Within ωB97M-V/C-PCM//B3LYP-D4, Si–O bond cleavage in Si(OSiH3)3-OSiH3 (a cluster model of SiO2) by H3PO4 in aqueous solution (3 further explicit waters, etchant at 1 mol/L, an alternative to the lowest path found, associative path) (remark: this method missed its lab check) is found to have a ΔG‡ at 25 °C (maximum rise in G from the reactants or any prior minimum) of 92.0 kJ/mol.

CO/α-cristobalite SiO2(101), surface groups: 2.4 OSiMe3 nm⁻² + 2.4 OH nm⁻² (coverage 0.61 per nm², intact) was studied in HSE06-D3//r²SCAN+rVV10 (remark: not checked against measurements; one of several forms of this termination), where its ΔE_ads (negative means binding) equals -0.29 eV.

*AlI3 + *ScI3 → *AlI4 + *ScI2 on the mixed Al/Sc-terminated Al3Sc(111) surface was studied in r²SCAN+rVV10//rev-vdW-DF2 (remark: this method puts whole depositions too far uphill), where its reaction energy with each species adsorbed separately equals 1.69 eV.

The etch step (*Si)GeF3 + *Si-F → *Si + *Si + GeF4(g) (GeF4 leaving, with a neighbour's F; once the site has reacted with 2 F2; Ge in place of the reacting Si atom) on Si(100)-(2×1):F with one F on each dimer atom (1.18 nm² cell) was studied in r²SCAN+rVV10 (remark: this method missed its lab check on desorption), where its reaction energy with the separated products as the final state equals 2.53 eV and its desorption energy (E_des) of the gas-phase product equals 0.53 eV.

Within rev-vdW-DF2, an in-layer sulfur interstitial in freestanding single-layer 2H-MoS2 biaxially stretched by 2% (remark: the same atoms are lower as another defect; not checked against measurements) is found to have a binding energy of the free neutral atom to the sheet (positive if bound) of -1.90 eV.

the gas-phase reaction C6H5NH2 + cyclo[OSiH2OSiH2] → C6H5NHSiH2OSiH2OH (second reactant: a molecular model of a siloxane ring of two Si; surface modeled: silica) was studied in ωB97M-V//ωB97X-D3(BJ) (remark: not checked against measurements), where its enthalpy of activation at 298 K (singlet pathway, from separated reactants) equals 41.2 kJ/mol.

gaseous Ti(SiMe3)4 was studied in PBE0-D3(BJ), where its permanent dipole moment equals 3.60 D, its energy of the highest occupied molecular orbital equals -5.29 eV, its theoretical E_gap (HOMO-LUMO) equals 3.48 eV, its zero-point correction equals 1163.2 kJ/mol, its S°(298 K) equals 853 J/(mol K) and its strongest IR band position (harmonic) equals 851 cm⁻¹.

Within hybrid DFT (HSE06), interstitial hydrogen close to the interface between Al2O3 and Al0.25Ga0.75N(0001) (1.4 Å into the amorphous Al2O3 from interface 1, the Ga face, (0001), of Al0.25Ga0.75N against Al2O3, bonded to 1 H at charge +1, bonded to 1 Al + 1 Ga at charge -1) (remark: one site in one model; the defect moves or rebonds away from this site) is found to have a total spin magnetization in charge state 0 of 1 μ_B, a minimum bond length at the H atom (H–H bond), charge state 0 of 0.745 angstrom, an IAO charge of the H atom, charge state 0 of 0.03 e and a highest Hirshfeld atomic spin density, on Ga, q = 0 of 0.45 μ_B.

The reaction O-H* + Hf(MeCp)2Me2 → O-Hf(MeCp)Me2* + MeCpH (Hf(MeCp)2Me2 = dimethylbis(methylcyclopentadienyl)hafnium) at a full inhibitor layer of (dimethylamino)trimethylsilane (bound by SiMe3(NMe2) + H* → SiC3H9* + C2H7N; 2.5 per nm²), less one molecule per cell, on amorphous HfO2 with 6.7 OH/nm² (1.19 nm² cell, gas at 10 Pa) was studied in transition-state theory on HSE06-D3(BJ)//r²SCAN+rVV10 (remark: not checked against measurements; one patch of a glass that a learned potential made; with estimated vibrations), where its log10 of the rate constant from the adsorbed state in s⁻¹ at 250 °C equals -13.8.

Within LC-ωPBE-D3(BJ)/SMD//B3LYP-D4, the aqueous cleavage of the Si-O bond of Si(OSiH3)2F-OSiH3 (a cluster model of SiO2) by acid hydrolysis with H3O⁺ (3 further explicit waters, etchant at 1 mol/L, associative path) (remark: this method missed its lab check; probably too high, as the hydronium must stay beside the bond) is found to have a ΔG‡ at 25 °C (maximum rise in G from the reactants or any prior minimum) of 102.6 kJ/mol and a per-bond log10 TST rate (rate in s⁻¹) for 1 M etchant at T = 25 °C of -5.2.

Al2CuMg (space group Cmcm, orthorhombic) ((011) top surface, current along [100], single crystal with fully diffuse surfaces) was studied in r²SCAN + a Boltzmann size-effect model (remark: not checked against measurements; its bulk resistivity comes from a calculation that missed its lab check), where its film resistivity ρ at t = 5 nm, T = 295 K equals 18.1 μΩ cm, its film resistivity ρ at t = 10 nm, T = 295 K equals 12.1 μΩ cm and its film resistivity ρ at t = 20 nm, T = 295 K equals 8.75 μΩ cm.

Within transition-state theory on optB88-vdW//r²SCAN+rVV10, the reaction [C2H3O2]* + AlMe2(OiPr) → Me* + [C2H3O2]AlMe(OiPr)* (AlMe2(OiPr) = isopropoxodimethylaluminium) at a full inhibitor layer of acetic acid (bound by AcOH → C2H3O2* + ½ H2; 6.7 per nm²) on bare Cu(111) (1.48 nm² cell, gas at 10 Pa) (remark: not checked against measurements; from a constrained structure, not a true saddle; with estimated vibrations) is found to have an Arrhenius activation energy of the surface reaction starting from the adsorbed state at 250 °C of 0.69 eV, a log10 of the rate constant from the adsorbed state in s⁻¹ at 250 °C of 6.4 and a log10 of the probability of reaction per gas-surface collision at 250 °C of -6.1.

Within LAK on r²SCAN geometries, a Zn atom (bonded to 4 O; 3.26 Å from the defect) at an O vacancy holding one H (charge +1; as H on metal; the missing O was bonded to 2 In and 1 Ga; nearest metals In at 2.0 Å, In at 2.1 Å, Ga at 3.0 Å, In at 3.3 Å and Zn at 3.3 Å) in amorphous In-Ga-Zn-O (In:Ga:Zn = 1:2:1) (remark: such values missed their lab check; a learned potential made the glass) is found to have a ⁶⁷Zn C_Q of -16.3 MHz.

Within LAK on r²SCAN geometries, an O atom (neighbours Zn at 1.92 Å (which has 4 O), Zn at 1.97 Å (4 O), In at 2.09 Å (4 O), In at 2.34 Å (6 O); 2.88 Å from the defect) at an O vacancy holding one H (charge +1; as H on metal; the missing O was bonded to 1 In, 1 Ga and 2 Zn; nearest metals Ga at 1.9 Å, Zn at 2.0 Å, In at 2.5 Å, Zn at 2.6 Å and Zn at 3.3 Å) in amorphous In-Ga-Zn oxide (In:Ga:Zn = 1:1:4) (remark: such values missed their lab check; a learned potential made the glass) is found to have a ¹⁷O NMR quadrupolar coupling parameter C_Q of 4.16 MHz and a η (EFG) of 0.30.

Cu substituting for Si at the (112)[1-10] symmetric tilt grain boundary in C11b MoSi2 (one solute atom per 0.82 nm²) was studied in DFT-PBEsol (remark: not checked against measurements), where its solute binding energy at the most stable site relative to a substitutional site in bulk MoSi2, negative if bound equals -0.63 eV.

Within DFT (r2SCAN), SiC (space group F-43m, cubic) (in tension along [110], other stresses relaxed) is found to have a strain energy at 1% tensile strain of 1.5 meV per atom, a strain energy at 2.5% tensile strain of 9.4 meV per atom, a strain energy at 5% tensile strain of 35.7 meV per atom, a strain energy at 7.5% tensile strain of 76.4 meV per atom, a strain energy at 10% tensile strain of 128.9 meV per atom and a strain energy at 12.5% tensile strain of 191.0 meV per atom.

Within DFT-PBEsol, ZrCuGa (space group P6_3/mmc, hexagonal) (remark: not checked against measurements; the lattice has imaginary phonons at 295 K in one or more functionals) is found to have an A_FS (sum of spin-up and spin-down) of 30.2 Å⁻², a mean Fermi velocity v_F of 4.04 ×10⁵ m/s and a N(E_F) of 0.885 states/(eV atom).

H3O⁺-assisted hydrolytic Si–C bond rupture in aqueous medium (Si(CH2SiH3)2F-CH2SiH3 cluster for SiC or SiCO) (3 further explicit waters, etchant at 1 mol/L, direct path with no adduct) was studied in ωB97M-V/SMD//B3LYP-D4 (remark: this method missed its lab check; probably too high, as the hydronium must stay beside the bond), where its G_rel of the reactant complex (RC) at 25 °C, with the infinitely separated reactants set to zero equals 43.2 kJ/mol, its Gibbs energy of the first transition state relative to the separated reactants (2 H transfers, 25 °C) equals 171.0 kJ/mol, its ΔG(INT) vs. separated reactants (bond intact, 25 °C) equals 159.8 kJ/mol and its ΔG of the product complex vs. separated reactants (25 °C) equals -43.4 kJ/mol.

Within r²SCAN+rVV10//rev-vdW-DF2, the reaction AlH3(N(CH3)3)* → AlH2(N(CH3)3)* + H* on Al/Ni-terminated NiAl(110) precovered with 4.3 CO per nm² (0.94 nm² cell) (remark: the same calculation in rev-vdW-DF2 missed its lab check on clean surfaces' barriers) is found to have an energy barrier for the surface reaction from the adsorbed initial state of 0.02 eV, a transition-state energy relative to the gas-phase reactant of -2.42 eV and a transition-state destabilization relative to the clean surface, both energies referenced to the gas (positive = less stable) of -0.17 eV.

Within DFT (r2SCAN), an O atom (neighbours In at 2.01 Å (which has 4 O), In at 2.07 Å (6 O), In at 2.14 Å (5 O)) in amorphous In-Zn oxide (In:Zn = 2:1) (defect-free, quenched sample 2) (remark: not checked against measurements; a learned potential made the glass) is found to have an O 1s binding energy shift without final-state effects, relative to the O average in the defect-free film of -0.14 eV.

Within harmonic transition-state theory on rev-vdW-DF2, CH2NH2(ads) → CHNH2(ads) + H(ads) on Si-terminated Mo3Si(110) (remark: this method missed its lab check on barriers) is found to have a decadic logarithm of the forward rate coefficient in s⁻¹ at 200 °C of 4.3, a decadic logarithm of the forward rate coefficient in s⁻¹ at 300 °C of 5.7, a decadic logarithm of the forward rate coefficient in s⁻¹ at 400 °C of 6.8 and a log10 of the reverse reaction rate per site in s⁻¹ at unit coverages and 300 °C of 9.6.

the asymmetric 48.2° grain boundary (5 -7 1)/(-1 -1 1) (Σ15) in L12 Zr3Al was studied in RPBE (remark: not checked against measurements), where its excess energy of the grain boundary per unit area equals 0.8 J/m^2.

gaseous Nb(O)H2 (name: dihydridooxoniobium) was studied in ωB97M-V//ωB97X-D3(BJ), where its Nb 4d component of the MO hosting the attached electron after geometry relaxation of the anion equals 76 %, its Nb 5s component of the MO hosting the attached electron after geometry relaxation of the anion equals 21 % and its excess-electron orbital RMS radius (optimised anion) equals 1.6 angstrom.

The O vacancy in cubic Sc2O3 (space group Ia-3, cubic) (in its lowest form at each charge) was studied in DFT (r2SCAN) (remark: not checked against measurements), where its relaxation volume for q = +2, E_F at the VBM equals 3.2 Å3, its relaxation volume ΔV_rel of the +2 charge state, Fermi energy at the conduction band edge equals 5.8 Å3, its lower bound over defect orientations of the formation energy change per unit tensile biaxial strain in the (001) plane, charge +2, Fermi level at VBM equals -45 meV/%, its maximum dE_f/dε over defect orientations for biaxial tensile strain in the (001) plane, q = +2, E_F at the VBM equals -35 meV/%, its strain derivative of the defect formation energy for uniaxial stress along [110] (tensile strain positive), charge state +2, E_F at the VBM, minimum over defect orientations equals -47 meV/% and its upper limit over orientations of the formation energy vs. tensile strain slope, uniaxial stress along [110], charge +2, Fermi energy at the valence band edge equals 17 meV/%.

Mo (space group Im-3m, cubic) (under a constant hydrostatic tension of 2 GPa, in shear on (112) along [-1-11], other stresses relaxed, stress and strain counted from the hydrostatic state) was studied in DFT (r2SCAN), where its enthalpy of deformation (17.5% strain in shear) equals 177.8 meV per atom, its enthalpy of deformation (19.2% strain in shear) equals 206.8 meV per atom and its enthalpy of deformation (21% strain in shear) equals 235.1 meV per atom.

Within r²SCAN+rVV10, the etch step (*N)2SnF2 + HF(g) + H2O(g) → (*N)SnF3···*NH + H2O(g) (HF adding across the Sn-N back bond, with H2O as the proton's relay; once the site has reacted with 1 HF; Sn in place of the reacting Si atom; the site also has a dative bond to *NH2) on β-Si3N4(0001) with 6.0 NH2 and 6.0 NH per nm² (1.50 nm² cell) is found to have a Sn-F distance at the transition state (a bond that the reaction forms) of 2.25 Å, a O-H distance at the transition state (a bond that the reaction forms) of 1.16 Å, a N-H distance at the transition state (a bond that the reaction forms) of 1.47 Å, a fluorine–hydrogen separation in the transition state for the bond that breaks of 1.18 angstrom, an oxygen–hydrogen separation in the transition state for the bond that breaks of 1.12 angstrom and a lower-bound value of the transition structure's imaginary frequency of 491 cm⁻¹.

an isolated pair of neutral Rh and Ag atoms (lowest electronic state found, spin-unrestricted) was studied in scalar-relativistic r²SCAN, where its ⟨S²⟩ value at R = 0.35 Å equals 6.03, its ⟨S²⟩ value at R = 0.4 Å equals 6.04, its ⟨S²⟩ value at R = 0.45 Å equals 12.03, its ⟨S²⟩ value at R = 0.5 Å equals 6.04, its ⟨S²⟩ value at R = 0.6 Å equals 0.29 and its ⟨S²⟩ value at R = 0.7 Å equals 0.00.

Sc3P (space group Pnma, orthorhombic) (axes c < a < b) was studied in DFT (r2SCAN), where its a-axis length equals 6.787 angstrom, its unit-cell edge length b equals 8.435 angstrom and its lattice constant c equals 5.769 angstrom.

Within PBE0-D3(BJ)//ωB97X-D3(BJ), the gas-phase ion-pair formation e⁻ + tmeda → (CH3)2NCH2CH2N(CH2)CH3⁺ + H⁻ + e⁻ (parent molecule: tetramethylethylenediamine) (remark: not checked against measurements) is found to have a thermochemical threshold E_th(0 K) of 8.30 eV.

Within ωB97M-V//ωB97X-D3(BJ), the dissociation of H2NO⁻ into HNO and H⁻ in the gas phase (remark: not checked against measurements) is found to have a reaction energy for dissociation at 0 K of 2.10 eV.

Within detailed balance with unit sticking on optB88-vdW//rev-vdW-DF2, AlBrCl2 on the γ-TiAl(110) surface terminated by Al (remark: the same calculation in rev-vdW-DF2 missed its lab check on binding energies) is found to have a log10 of the desorption rate constant in s⁻¹ at 200 °C of -3.9, a log10 of the desorption rate constant in s⁻¹ at 300 °C of -0.3 and a log10 of the desorption rate constant in s⁻¹ at 400 °C of 2.2.

the gas-phase dissociation Si(NEtMe)(OMe)2⁺ → Si(OMe)2 + NEtMe⁺ (rearranged) was studied in ωB97M-V//ωB97X-D3(BJ) (remark: not checked against measurements), where its reaction energy for dissociation at 0 K equals 1.48 eV.